Computed values

We ran PBEsol+DMFT on rhombohedral Pd4PtSe8 (R-3m) and found that its largest lasting moment of a d shell in the paramagnet is 0.074 μB and its largest instantaneous moment of a d shell is 0.982 μB.
We ran DFT-HSE06 on a Mg-for-Mn substitution (Mg_Mn) in tetragonal CoFe2Mn2 (I4/mmm) (substituted fraction x = 1/10) and found that its density of states within about 0.4 eV of the Fermi level is 0.363 states/eV per atom, its spin polarisation near the Fermi level is -38.31 %, its net spin moment of the cell is 69.92 μB and its largest spin moment on one atom is 3.592 μB.
When Nb2Mo3 (C2/m) is calculated with DFT-r2SCAN, the calculated band gap is 0.00 eV.
When a (10-10) slab of hexagonal In3Pd2Sc3 (P-62m) (6.4 Å thick film) is calculated with PBEsol+DMFT, the largest lasting moment of a d shell in the paramagnet is 0.017 μB, the largest instantaneous moment of a d shell is 0.731 μB and the mass enhancement of the quasiparticles is 1.002.
We ran DSH on a Cd-for-In substitution (Cd_In) (site 2 of 2) in monoclinic In3ScY2Se6 (C2/m) (substituted fraction x = 1/12) (remark: doubtful) and found that its net spin moment of the cell is 1 μB.
We ran DFT-PBEsol on a (101) slab of tetragonal Ag2AuS2 (I4/mmm) (3.6 Å thick film) and found that its work function is 5.76 eV.
When a (001) slab of monoclinic PdY2Ge (P21/m) (14.5 Å thick film) is calculated with DFT-HSE06 (remark: doubtful: it includes the strain energy of another functional's geometry), the surface energy is 1.30 J/m2.
We ran DFT-PBEsol on tetragonal FeYB (P4/nmm) and found that its lowest optical phonon at the zone centre (negative if imaginary) is 105.9 cm⁻¹.
We ran DFT-HSE06 on a (100) slab of orthorhombic Rh3Ta2 (Fdd2) (9.4 Å thick film) and found that its work function is 4.74 eV.
We ran HSE12 on a (100) slab of orthorhombic Pt5Rh (Cmmm) (3.9 Å thick film) (remark: doubtful) and found that its density of states within about 0.2 eV of the Fermi level is 0.555 states/eV per atom.
When Mn2Fe4CoPd5 (Pmm2) is calculated with PET-OMat-S (machine-learned potential) (remark: not the ground state), the elastic Debye temperature is 279.4 K.
We ran DFT-HSE06 on La substituting for Y (14-fold site) in Y6AuAg5 (P2/m) (1 in 12) and found that its substitution energy is 0.27 eV.
We ran DFT-HSE06 on a Ge-for-Sn substitution (Ge_Sn) in monoclinic SnPt2Ca2 (C2/m) (substituted fraction x = 1/6) and found that its density of states within about 0.4 eV of the Fermi level is 0.341 states/eV per atom.
When a Sn-for-Al substitution (Sn_Al) (site 2 of 5) in monoclinic Al9NbTi2 (C2/m) (substituted fraction x = 1/27) is calculated with DFT-r2SCAN, the lattice constant a is 9.425 Å, the lattice constant b is 3.834 Å, the lattice constant c is 11.53 Å, the mean distance from the doped site to its 12 nearest neighbours is 2.882 Å and the change in volume per atom is 1.125 %.
We ran PET-OMat-S (machine-learned potential) on orthorhombic Cu4AuAgI4Br4 (Imm2) and found that its bulk modulus is 21 GPa.
When AgCd2GaTe4 (Pm) is calculated with DFT-r2SCAN, the shear modulus (Hill average) is 12.94 GPa, the Young's modulus (Hill average) is 35.08 GPa, the Poisson's ratio (Hill average) is 0.356, the longitudinal speed of sound in a polycrystal is 3.179 km/s, the transverse speed of sound in a polycrystal is 1.504 km/s and the elastic Debye temperature is 156.9 K.